Calculated properties

formula & space group & system & method & remark & result \\
\hline
Ag2Cu3In & Cm, monoclinic & (010) facet, 6.1 Å film & DFT (r2SCAN) & - & mean density of states in a window of roughly ±0.2 eV centred on EF 0.327 states/eV per atom \\
SrIrGe3 & I4mm, tetragonal & (100) facet, 6.7 Å film & r2SCAN+SOC & - & mean density of states in a window of roughly ±0.2 eV centred on EF 0.524 states/eV per atom \\
Mg8La & - & (110) thin film, about 14 Å thick ({100} on the underlying cubic axes), with Ca for the outermost Mg & WC & - & mean density of states in a window of roughly ±0.2 eV centred on EF 0.736 states/eV per atom \\
La8Ag2Al & C2/m, monoclinic & (110) facet, 9.8 Å film & BLYP & - & mean density of states in a window of roughly ±0.2 eV centred on EF 1.374 states/eV per atom \\
Rh5Pt2 & I4/mmm, tetragonal & (100) facet, 4.0 Å film & r2SCAN+SOC & - & mean density of states in a window of roughly ±0.2 eV centred on EF 1.894 states/eV per atom \\
Sc2SbTe & P4/mmm, tetragonal & (110) facet, 14.5 Å film & DFT (PBEsol) & - & mean density of states in a window of roughly ±0.2 eV centred on EF 0.516 states/eV per atom \\
WCo2Pt & I-4m2 & - & DFT (LDA) & - & mean density of states in a window of roughly ±0.2 eV centred on EF 1.119 states/eV per atom; ⟨vF⟩ 2.260 10⁵ m/s; spin polarization near EF -40.10 %; maximum local spin moment 0.822 μ_B \\
molybdenum sesquioxide & R-3c, rhombohedral & (10-11) facet, 9.7 Å film & SOGGA & - & mean density of states in a window of roughly ±0.2 eV centred on EF 0.361 states/eV per atom \\
Nb6PtGa & I4/mmm, tetragonal & - & DFT (PBEsol) & - & mean density of states in a window of roughly ±0.2 eV centred on EF 0.897 states/eV per atom; isotropic shear modulus μ (Hill approximation) 45.54 GPa; E_Hill 126.7 GPa; C11 262.3 GPa; C12 172.2 GPa; C13 150.8 GPa \\
RuRhAl2 & Fm-3m & (110) surface, 4.2 Å film & HSEsol & doubtful & mean density of states in a window of roughly ±0.2 eV centred on EF 0.469 states/eV per atom \\
FeCo5 & P-3m1, trigonal & (10-10) facet, 10.2 Å film & hybrid DFT (HSE06) & doubtful: the cells may differ in a second way, such as a distortion that only some of them made, so their differences needn't come from the stated change & mean density of states in a window of roughly ±0.2 eV centred on EF 0.246 states/eV per atom; spin polarization near EF -1.90 %; maximum local spin moment 3.149 μ_B \\
ZrCr2Al4 & I4/mmm & (101) surface, 11.8 Å film & DFT (r2SCAN) & - & mean density of states in a window of roughly ±0.2 eV centred on EF 0.587 states/eV per atom \\
MgCu2In & - & (110) film, about 11 Å thick, with Ag for the outermost Cu & DFT (PBEsol) & - & mean density of states in a window of roughly ±0.2 eV centred on EF 0.292 states/eV per atom \\
Ti5Zn2Al & I4/mmm, tetragonal & - & BEEF-vdW & - & mean density of states in a window of roughly ±0.2 eV centred on EF 1.064 states/eV per atom \\
TiCoGe2 & P4/nmm & (100) surface, 5.5 Å film & hybrid DFT (HSE06) & - & mean density of states in a window of roughly ±0.2 eV centred on EF 0.542 states/eV per atom \\
V3Mo & Cmcm, orthorhombic & (001) facet, 8.6 Å film & vdW-DF3-opt2 & - & mean density of states in a window of roughly ±0.2 eV centred on EF 1.199 states/eV per atom \\